## Si (Fd-3m), interstitial Cu at the perfect 60° dislocation, Burgers vector 1/2⟨110⟩, line along ⟨110⟩, glide plane (111), core structure: glide set, with a 5/7 ring and its core atoms paired along the line, one defect per 15.4 Å of line
DFT-r2SCAN results
remark: this method missed its lab check; the clean dislocation would itself be charged
binding energy to the dislocation in charge state +1 (positive = attractive): 0.50 eV

## short-circuited TiN(111)/wz-Al0.67Sc0.33N(0001)/TiN(111) heterostructure with each electrode terminated by its Ti plane, 16 cation layers thick, ordered alloy with zigzag minority-cation chains, rocksalt TiN strained to match the film, abrupt interfaces, single domain, layers numbered from the interface the polarization points away from
r²SCAN+rVV10 results
remark: not checked against measurements; the electrode is strained by up to 5.6%
layer-averaged cation Bader charge (cation layer 13): 2.23 e
layer-averaged cation Bader charge (cation layer 14): 2.23 e
layer-averaged cation Bader charge (cation layer 15): 2.23 e
layer-averaged cation Bader charge (cation layer 16): 1.75 e

## interstitial O at the Σ3 (112)[1-10] symmetric tilt grain boundary in fluorite CoSi2, A = 1.04 nm² per solute
DFT-r2SCAN results
remark: not checked against measurements
ground-state-site segregation energy from an interstitial site in bulk CoSi2 (negative if energetically favourable): -1.28 eV

## hydroxylated monoclinic ZrO2(-111) surface (4.5 bridging OH/nm²), C atom (in C4H9S; bonded to 2 H and 2 C; one of 2 alike) of reacted BuSH (split into C4H9S (on Zr) and H (on O)), at a coverage of 0.75/nm²
r²SCAN on r²SCAN+rVV10 geometries results
remark: other products may be lower
ground-state q_Bader(C): 0.04 e
q_Bader(C) with the core hole (hole charge included): -1.04 e
Bader electrons gained by the adsorbate upon core-hole creation (overestimates the charge transfer): 0.14

## transition state for the protolysis reaction NbF5 + CH3CH(CH3)OH → Nb(CH3CH(CH3)O)F4 + HF in the gas phase, singlet PES
ωB97X-D3(BJ) results
length of the Nb-F bond being cleaved: 2.22 Å
Mayer bond index of the breaking Nb···F bond: 0.40
length of the H-O bond being cleaved: 1.31 Å
Mayer bond index of the breaking H···O bond: 0.33
forming Nb–O bond length: 2.00 Å
Mayer bond order of the forming Nb-O bond: 0.72

## HfO4Zr (P21), S(O), ordered alloy structure, 2a position with a local environment of 2 Zr, 1 Hf and 1 O at distances averaging 2.21 Å, each μ fixed at its elemental reference value
DFT-HSE06 results
remark: not checked against measurements
defect formation energy with EF halfway between the VBM and CBM: 4.96 eV
favoured charge state with the Fermi energy at the middle of the band gap: 0.00 e
E_form at the VBM (q = +4): -1.77 eV
E_form at the VBM (q = +2): 1.05 eV
E_form at the VBM (q = 0): 4.96 eV
E_form at the VBM (q = -1): 10.32 eV

## amorphous In-Zn oxide (In:Zn = 5:1), In atom (bonded to 6 O; 3.99 Å from the defect) at an O vacancy holding one H (charge +1; as H on metal; the missing O was bonded to 4 In; nearest metals In at 2.2 Å, In at 2.3 Å, In at 2.5 Å, In at 2.7 Å and Zn at 2.9 Å)
DFT-r2SCAN results
remark: not checked against measurements; a learned potential made the glass; without the cell's charged background, about 0.2 eV higher per unit of positive charge; with the core hole its sign may differ
initial-state In 1s binding energy relative to the average for indium in the defect-free film: 0.00 eV
initial-state chemical shift of the In 1s XPS binding energy from the same atom's defect-free value: -0.15 eV

## gas-phase reaction MoO2Br2 + Si(NH2)3 → MoO2Br + SiBr(NH2)3, second reactant: a molecular model of a K centre, which is a threefold Si with an unpaired electron; surface modeled: silicon nitride
PBE0-D3(BJ)//ωB97X-D3(BJ) results
remark: not checked against measurements; the pair has a much lower bound form, so the molecule may stay on the site instead
enthalpy change from reactants to products at 298 K: -67.7 kJ mol⁻¹

## substitutional S at a site 2.2 Å below the Ir(111) surface
rev-vdW-DF2 results
remark: this method missed its lab check on pure metals
E_sub (S from H2S(g) − H2(g), Ir to Ir(s)): 1.72 eV
E_segr from a like site at 4.4 Å depth to this site (negative if exothermic): -0.59 eV

## amorphous SiO2 with 4.1 OH per nm², reaction [C5H7O2]* + MoF6 → F* + [C5H7O2]MoF5* at a full inhibitor layer of acetylacetone (enol) (bound by Hacac → C5H7O2* + H*; 0.7 per nm²), 1.45 nm² cell
HSE06-D3(BJ)//r²SCAN+rVV10 results
remark: not checked against measurements; an unconfirmed saddle; one patch of a glass that a learned potential made; the slab has a lower form
ETS − E(separated reactants): 0.40 eV
activation barrier relative to the adsorbed state: 1.16 eV

## gas-phase bond fission of CH2F yielding CHF + H
r²SCAN-D4//ωB97X-D3(BJ) results
remark: not checked against measurements
D_0: 4.24 eV

## In single atom on freestanding graphene with a one-hexagon pore whose 6 edge atoms are singly passivated by H
r²SCAN+rVV10 results
remark: not checked against measurements
permeation barrier across the sheet, referenced to the landing site: 2.34 eV

## L12 TiPd3 (Pm-3m), r2SCAN structure
r²SCAN + Boltzmann transport with a constant mean free path results
remark: not checked against measurements
three-axis average of the transverse orbital MR at a field-mean free path product of 100 T nm: 0.73 %
three-axis average of the transverse orbital MR at a field-mean free path product of 1000 T nm: 37 %
orbital contribution to the longitudinal magnetoresistance at Bλ = 100 T nm, averaged over x, y and z: 0.12 %
orbital contribution to the longitudinal magnetoresistance at Bλ = 1000 T nm, averaged over x, y and z: 0.63 %

## amorphous Si3N4 film surface with NH2 and NH site densities of 4.3 and 4.3 nm⁻², respectively, reaction N-H* + SiMe2(nBu)(NMe2) → N-SiMe2(nBu)* + HNMe2 (SiMe2(nBu)(NMe2) = butyl(dimethylamino)dimethylsilane), 2.33 nm² periodic slab, gas held at 10 Pa
transition-state theory on ωB97M-V//r²SCAN+rVV10 results
remark: r2SCAN+rVV10 missed its lab check on sticking probabilities; its edge-sharing tetrahedra may be unusually reactive; one patch of a glass that a learned potential made; the slab has a lower form
log10 of net reaction events per site per second at 150 °C, disregarding competing reactions: -10.4
log10 of net reaction events per site per second at 250 °C, disregarding competing reactions: -9.2
log10 of net reaction events per site per second at 350 °C, disregarding competing reactions: -8.3
log10 of net reaction events per site per second at 450 °C, disregarding competing reactions: -7.7

## clean Ru(0001), surface Ru atom (bonded to 9 Ru, and to Si of the adsorbate; level with the adsorbate-free surface's top heavy atom) beside the adsorbed product of the step SiMe3(NMe2) → SiMe3* + NMe2*, at a coverage of 0.99/nm²
PBEsol ΔSCF on r²SCAN+rVV10 geometries results
remark: its lab check passed, but had no case like this; the product may have lower forms
Ru 3d5/2 BE (vs. EF, one-point calibration to experiment): 279.56 eV
XPS chemical shift of Ru 3d5/2 from the substrate component: -0.43 eV

## clean W(110), O atom (in CO; bonded to C) of reacted Mo(CO)6 (split into C5MoO5 (on W) and CO (on W)), at a coverage of 0.88/nm²
PBEsol ΔSCF on r²SCAN+rVV10 geometries results
remark: its lab check passed, but had no case like this; other products may be lower
O 1s BE (vs. EF, one-point calibration to experiment): 531.06 eV

## cyclo[CH2CHCHCHCHCHCHCH]_ads → cyclo[CHCHCHCHCHCHCHCH]_ads + H_ads at the copper (111) surface
rev-vdW-DF2 results
remark: this method missed its lab check
barrier height from the adsorbed reactant to the transition state: 0.86 eV

## Ir3Ge7-type Mo3Sb7, r2SCAN lattice parameters and atomic positions
PBEsol + Boltzmann transport with a constant relaxation time results
remark: the same calculation in r2SCAN missed its lab check on Hall coefficients for a constant mean free path
low-field ordinary Hall constant at 295 K (positive if hole-like): 1.75 ×10⁻¹⁰ m³/C

## bixbyite In2O3 (Ia-3), Fe on In's site, charge +1, spin 2, on the In site with 6 O at a mean 2.19 Å, about C2 symmetry, nucleus: In with 6 O at 2.16 to 2.32 Å, 3.81 Å from the atom with the most spin, mean of 2 alike
r²SCAN on HSE06 geometries results
e²Qq/h of ¹¹⁵In: 176 MHz
net unpaired spin inside the atomic Voronoi polyhedron: 0.003 electrons

## wurtzite Zn0.67Mg0.33O doped with Ti (2.08% of cation sites), charge-compensated by cation vacancies (2.08% of cation sites), unstressed, one Zn30Mg16TiO48 SQS, +P to −P along the lowest unconstrained path located, 48 f.u. switched
r²SCAN+rVV10 results
remark: not checked against measurements
ferroelectric switching energy barrier: 26.3 meV per formula unit

## gas-phase ion-pair formation e⁻ + Ir(allyl)(CO) → Ir(CO)⁻ + allyl⁺ + e⁻
CCSD(T)//ωB97X-D3(BJ) results
remark: not checked against measurements
thermodynamic threshold energy at 0 K: 9.67 eV

## amorphous InGaZnO4 (a-InGaZnO4), O atom (bonded to 1 In, 1 Ga and 1 Zn at 1.89 to 2.02 Å), sample 7, generated by quenching, no defect introduced
DFT-r2SCAN results
remark: such values missed their lab check; a learned potential made the glass
¹⁷O quadrupolar coupling constant C_Q: 4.91 MHz
quadrupolar asymmetry parameter ηQ: 0.59

## a bilayer of MoSSe (Se-Mo-S from the bottom) on MoSSe (S-Mo-Se from the bottom) with its upper layer shifted 5/12 of the cell's long diagonal from AbA AcA stacking, sites lettered from the bottom, anions in capitals, AbA BaB is at 1/3
r²SCAN+rVV10 results
remark: not checked against measurements
total energy relative to the AbA BaB configuration: 10.35 meV per unit cell
interlayer distance between facing atomic planes: 3.352 Å

## Si2* on Co/Si-terminated CoSi(100)
rev-vdW-DF2 results
remark: this method missed its lab check
E_form using SiH4 gas and H2 gas as references: -0.93 eV